{"compound": "Ge₅Si", "space_group": "C2", "system": "neutral vacancy on the Ge sublattice (site 2 of 6), 48-atom host supercell, Si-rich regime", "method": "AM05", "remark": "doubtful: it includes the strain energy of another functional's geometry", "formation energy [eV]": 2.74}
{"compound": "B5P2As2Sb", "space_group": "R3m", "system": "neutral H interstitial, 30-atom cell, from the pure elements", "method": "DFT-r2SCAN", "formation energy [eV]": 1.70}
{"compound": "SiP", "system": "neutral vacancy on the P sublattice in a sheet, 64-atom host supercell", "method": "DFT-r2SCAN", "thickness d from the bottommost to the topmost atom [Å]": 4.458, "mean radial displacement of the defect's first coordination shell (positive outward) [Å]": -0.193, "max. displacement of host atoms [Å]": 0.487}
{"compound": "TaSSe", "space_group": "R3m", "system": "sheet, 2 layers", "method": "r²SCAN+D3(BJ)", "mean distance to the closest neighbouring atom [Å]": 2.510, "thickness d from the bottommost to the topmost atom [Å]": 9.509, "mean interlayer distance [Å]": 6.298}